| Crystal | Case | Method | Remark | Result |
|---|---|---|---|---|
| the aqueous oxidation of the Si-Si bond of SiH2(OH)-Si(SiH3)2GeH3 (a cluster model of SiGe) by peracetic acid | 3 further explicit waters, etchant at 1 mol/L, multistep oxidation | r²SCAN-D4/SMD//B3LYP-D4 | this method missed its lab check | Gibbs energy of the reactant complex relative to the separated reactants (25 °C) 17.7 kJ/mol; Gibbs energy of the first transition state relative to the separated reactants (Si-O forms and H transfer, 25 °C) 73.5 kJ/mol; Gibbs energy of the intermediate relative to the separated reactants (adduct, 25 °C) 50.0 kJ/mol; Gibbs energy of the second transition state relative to the separated reactants (Si-O forms, Si-Si breaks and O-O breaks, 25 °C) 42.5 kJ/mol; Gibbs energy of the product complex relative to the separated reactants (25 °C) -472.4 kJ/mol |
| the aqueous cleavage of the Si-N bond of Si(OH)3-NH2 (a cluster model of silicon nitride) by acid hydrolysis with H3O⁺ | 3 further explicit waters, etchant at 1 mol/L, associative path | PBE0-D3(BJ)/SMD//B3LYP-D4 | this method missed its lab check | Gibbs energy of the reactant complex relative to the separated reactants (25 °C) -14.4 kJ/mol; Gibbs energy of the first transition state relative to the separated reactants (Si-O forms, 25 °C) 1.8 kJ/mol; Gibbs energy of the first intermediate relative to the separated reactants (adduct, 25 °C) -9.9 kJ/mol; Gibbs energy of the second intermediate relative to the separated reactants (adduct, 25 °C) 0.0 kJ/mol; Gibbs energy of the third transition state relative to the separated reactants (Si-N breaks, 25 °C) 14.7 kJ/mol; Gibbs energy of the product complex relative to the separated reactants (25 °C) -72.9 kJ/mol |
| the aqueous cleavage of the Si-O bond of Si(CH3)(OH)2-OSiH3 (a cluster model of a low-k organosilicate) by NH2OH (by its O) | 3 further explicit waters, etchant at 1 mol/L, associative path | ωB97M-V/SMD//B3LYP-D4 | this method missed its lab check | Gibbs energy of the reactant complex relative to the separated reactants (25 °C) 23.0 kJ/mol; Gibbs energy of the first transition state relative to the separated reactants (Si-O forms, 25 °C) 50.4 kJ/mol; Gibbs energy of the intermediate relative to the separated reactants (adduct, 25 °C) 49.5 kJ/mol; Gibbs energy of the second transition state relative to the separated reactants (Si-O breaks, 25 °C) 98.9 kJ/mol; Gibbs energy of the product complex relative to the separated reactants (25 °C) 40.1 kJ/mol |
| HF2⁻-mediated cleavage of the Si-O bond of Si(OH)F2-OH in water | 3 further explicit waters, etchant at 1 mol/L, associative path | PBE0-D3(BJ)/SMD//B3LYP-D4 | this method missed its lab check | Gibbs energy of the reactant complex relative to the separated reactants (25 °C) -3.4 kJ/mol; Gibbs energy of the first transition state relative to the separated reactants (Si-F forms, 25 °C) 21.1 kJ/mol; Gibbs energy of the first intermediate relative to the separated reactants (adduct, 25 °C) -4.1 kJ/mol; Gibbs energy of the second transition state relative to the separated reactants (Si-O forms and H transfer, 25 °C) 32.0 kJ/mol; Gibbs energy of the second intermediate relative to the separated reactants (adduct, 25 °C) 22.3 kJ/mol; Gibbs energy of the third transition state relative to the separated reactants (Si-O breaks and H transfer, 25 °C) 35.5 kJ/mol |
| Ge–Sn bond cleavage in Ge(OH)3-SnH3 (a cluster model of GeSn) by OH⁻ in aqueous solution | 3 further explicit waters, etchant at 1 mol/L, associative path | ωB97M-V/C-PCM//B3LYP-D4 | this method missed its lab check | Gibbs energy of the reactant complex relative to the separated reactants (25 °C) 3.5 kJ/mol; Gibbs energy of the first transition state relative to the separated reactants (Ge-O forms, 25 °C) 17.3 kJ/mol; Gibbs energy of the first intermediate relative to the separated reactants (adduct, 25 °C) 1.2 kJ/mol; Gibbs energy of the second transition state relative to the separated reactants (Ge-Sn breaks, 25 °C) 24.5 kJ/mol; Gibbs energy of the second intermediate relative to the separated reactants (with the bond broken and a new group on the center, 25 °C) 10.2 kJ/mol; Gibbs energy of the third transition state relative to the separated reactants (H transfer, 25 °C) 56.6 kJ/mol |
| the aqueous cleavage of the Si-O bond of Si(OSiH3)2(NH2)-OSiH3 (a cluster model of silicon oxynitride) by water (helped by H3PO4) | 3 further explicit waters, etchant at 1 mol/L, associative path | r²SCAN-D4/SMD//B3LYP-D4 | this method missed its lab check | Gibbs energy of the reactant complex relative to the separated reactants (25 °C) 16.2 kJ/mol; Gibbs energy of the first transition state relative to the separated reactants (Si-O forms, 25 °C) 28.7 kJ/mol; Gibbs energy of the first intermediate relative to the separated reactants (adduct, 25 °C) 9.8 kJ/mol; Gibbs energy of the second transition state relative to the separated reactants (H transfer, 25 °C) 14.5 kJ/mol; Gibbs energy of the second intermediate relative to the separated reactants (adduct, 25 °C) -8.0 kJ/mol; Gibbs energy of the third transition state relative to the separated reactants (Si-O breaks and H transfer, 25 °C) 20.4 kJ/mol |
| oxidative attack of peracetic acid on the Si–Ge bond of SiH(GeH3)(OH)–GeH3 (a cluster mimicking SiGe) in aqueous medium | 3 further explicit waters, etchant at 1 mol/L, multistep oxidation | r²SCAN-D4/SMD//B3LYP-D4 | this method missed its lab check | Gibbs energy of the reactant complex relative to the separated reactants (25 °C) 14.5 kJ/mol; Gibbs energy of the first intermediate relative to the separated reactants (adduct, 25 °C) 55.2 kJ/mol; Gibbs energy of the second intermediate relative to the separated reactants (adduct, 25 °C) 34.9 kJ/mol; Gibbs energy of the third transition state relative to the separated reactants (Si-O forms, Ge-O forms, Si-Ge breaks and O-O breaks, 25 °C) 38.7 kJ/mol; Gibbs energy of the product complex relative to the separated reactants (25 °C) -427.8 kJ/mol |
| aqueous-phase silicon–nitrogen bond hydrolysis assisted by NH3 in silicon nitride modeled as the Si(NH2)3-NH2 cluster | 3 further explicit waters, etchant at 1 mol/L, associative path | r²SCAN-D4/SMD//B3LYP-D4 | this method missed its lab check | Gibbs energy of the reactant complex relative to the separated reactants (25 °C) 10.2 kJ/mol; Gibbs energy of the first intermediate relative to the separated reactants (adduct, 25 °C) 51.9 kJ/mol; Gibbs energy of the second intermediate relative to the separated reactants (adduct, 25 °C) -6.1 kJ/mol; Gibbs energy of the third intermediate relative to the separated reactants (adduct, 25 °C) -6.0 kJ/mol; Gibbs energy of the third transition state relative to the separated reactants (Si-N breaks, 25 °C) -4.4 kJ/mol; Gibbs energy of the product complex relative to the separated reactants (25 °C) -59.9 kJ/mol |
| reaction in which Br2 in water oxidizes the gallium–arsenic bond of the GaAs model cluster GaCl2(H2O)-AsH2 | 3 further explicit waters, etchant at 1 mol/L, multistep oxidation | ωB97M-V/SMD//B3LYP-D4 | this method missed its lab check; includes the metal's uptake of water; the metal may hold too few waters | Gibbs energy of the reactant complex relative to the separated reactants (25 °C) 7.3 kJ/mol; Gibbs energy of the first transition state relative to the separated reactants (As-Br forms and Br-Br breaks, 25 °C) 9.4 kJ/mol; Gibbs energy of the first intermediate relative to the separated reactants (with the bond whole and no new group other than water on the metal after the oxidant has split, 25 °C) -117.1 kJ/mol; Gibbs energy of the second transition state relative to the separated reactants (As-O forms, As-Br breaks and H transfer, 25 °C) -9.5 kJ/mol; Gibbs energy of the second intermediate relative to the separated reactants (with the bond whole and no new group other than water on the metal after the oxidant has split, 25 °C) -122.3 kJ/mol; Gibbs energy of the third intermediate relative to the separated reactants (with the bond whole and no new group other than water on the metal after the oxidant has split, 25 °C) -126.6 kJ/mol |
| F⁻ attack on a SiH2(GeH3)-GeH3 cluster representing SiGe with Si–Ge bond rupture in aqueous medium | 3 further explicit waters, etchant at 1 mol/L, associative path | ωB97M-V/C-PCM//B3LYP-D4 | this method missed its lab check | Gibbs energy of the reactant complex relative to the separated reactants (25 °C) 45.0 kJ/mol; Gibbs energy of the first transition state relative to the separated reactants (Si-F forms, 25 °C) 49.5 kJ/mol; Gibbs energy of the first intermediate relative to the separated reactants (adduct, 25 °C) 41.3 kJ/mol; Gibbs energy of the second intermediate relative to the separated reactants (with the bond broken and a new group on the center, 25 °C) 63.6 kJ/mol; Gibbs energy of the third intermediate relative to the separated reactants (with the bond broken and a new group on the center, 25 °C) 55.7 kJ/mol; Gibbs energy of the fourth transition state relative to the separated reactants (H transfer, 25 °C) 69.3 kJ/mol |
| aqueous Si(CH2SiH3)(OH)2-CH2SiH3 + HF2⁻ reaction (Si-C bond broken, SiC or SiCO cluster model) | 3 further explicit waters, etchant at 1 mol/L, associative path | r²SCAN-D4/SMD//B3LYP-D4 | this method missed its lab check | Gibbs energy of the reactant complex relative to the separated reactants (25 °C) 5.8 kJ/mol; Gibbs energy of the first transition state relative to the separated reactants (Si-F forms, 25 °C) 70.6 kJ/mol; Gibbs energy of the intermediate relative to the separated reactants (adduct, 25 °C) 47.9 kJ/mol; Gibbs energy of the second transition state relative to the separated reactants (Si-C breaks and 3 H transfers, 25 °C) 135.5 kJ/mol; Gibbs energy of the product complex relative to the separated reactants (25 °C) -92.8 kJ/mol |
| aqueous cleavage of the Si-N bond of Si(OH)2-NH in the ring Si(OH)2NH(SiH2NH)3 (a cluster model of silicon nitride) by HF with H3O⁺ | 3 further explicit waters, etchant at 1 mol/L, its parts already together, associative path | r²SCAN-D4/SMD//B3LYP-D4 | this method missed its lab check | Gibbs energy of the reactant complex relative to the separated reactants (25 °C) 9.1 kJ/mol; Gibbs energy of the first transition state relative to the separated reactants (Si-F forms and H transfer, 25 °C) 25.8 kJ/mol; Gibbs energy of the intermediate relative to the separated reactants (adduct, 25 °C) -7.3 kJ/mol; Gibbs energy of the second transition state relative to the separated reactants (Si-N breaks, 25 °C) 1.0 kJ/mol; Gibbs energy of the product complex relative to the separated reactants (25 °C) -69.4 kJ/mol |
| aqueous cleavage of the Si-O bond of Si(OH)2-O in the ring Si(OH)2O(Si(OH)2O)2 (a cluster model of strained SiO2) by F⁻ | 3 further explicit waters, etchant at 1 mol/L, associative path | ωB97M-V/C-PCM//B3LYP-D4 | this method missed its lab check | Gibbs energy of the reactant complex relative to the separated reactants (25 °C) -20.1 kJ/mol; Gibbs energy of the first transition state relative to the separated reactants (Si-F forms, 25 °C) 16.2 kJ/mol; Gibbs energy of the intermediate relative to the separated reactants (adduct, 25 °C) -5.1 kJ/mol; Gibbs energy of the second transition state relative to the separated reactants (Si-O breaks, 25 °C) 28.5 kJ/mol; Gibbs energy of the product complex relative to the separated reactants (25 °C) 4.5 kJ/mol |
| the aqueous cleavage of the Si-C bond of Si(OH)3-CH2SiH3 (a cluster model of SiC or SiCO) by F⁻ | 4 further explicit waters, etchant at 1 mol/L, associative path | LC-ωPBE-D3(BJ)/SMD//B3LYP-D4 | this method missed its lab check | Gibbs energy of the reactant complex relative to the separated reactants (25 °C) 19.3 kJ/mol; Gibbs energy of the first transition state relative to the separated reactants (Si-F forms, 25 °C) 56.9 kJ/mol; Gibbs energy of the intermediate relative to the separated reactants (adduct, 25 °C) 43.1 kJ/mol; Gibbs energy of the second transition state relative to the separated reactants (Si-C breaks and H transfer, 25 °C) 155.4 kJ/mol; Gibbs energy of the product complex relative to the separated reactants (25 °C) -53.7 kJ/mol |
| Si–Ge bond cleavage in SiH2(OH)-GeH3 (a cluster model of SiGe) by OH⁻ in aqueous solution | 3 further explicit waters, etchant at 1 mol/L, associative path | ωB97M-V/C-PCM//B3LYP-D4 | this method missed its lab check | Gibbs energy of the reactant complex relative to the separated reactants (25 °C) -19.2 kJ/mol; Gibbs energy of the first transition state relative to the separated reactants (Si-O forms, 25 °C) 35.6 kJ/mol; Gibbs energy of the first intermediate relative to the separated reactants (adduct, 25 °C) -5.1 kJ/mol; Gibbs energy of the second intermediate relative to the separated reactants (with the bond broken and a new group on the center, 25 °C) -46.7 kJ/mol; Gibbs energy of the third transition state relative to the separated reactants (H transfer, 25 °C) -28.3 kJ/mol; Gibbs energy of the product complex relative to the separated reactants (25 °C) -94.0 kJ/mol |
| aqueous SiF3-CH(SiH3)2 + HF2⁻ reaction (Si-C bond broken, SiC or SiCO cluster model) | 3 further explicit waters, etchant at 1 mol/L, associative path | ωB97M-V/C-PCM//B3LYP-D4 | this method missed its lab check | Gibbs energy of the reactant complex relative to the separated reactants (25 °C) 28.5 kJ/mol; Gibbs energy of the first transition state relative to the separated reactants (Si-F forms, 25 °C) 33.6 kJ/mol; Gibbs energy of the first intermediate relative to the separated reactants (adduct, 25 °C) -5.7 kJ/mol; Gibbs energy of the second transition state relative to the separated reactants (Si-F forms and H transfer, 25 °C) 19.4 kJ/mol; Gibbs energy of the second intermediate relative to the separated reactants (adduct, 25 °C) 19.2 kJ/mol; Gibbs energy of the third transition state relative to the separated reactants (Si-C breaks and 3 H transfers, 25 °C) 102.4 kJ/mol |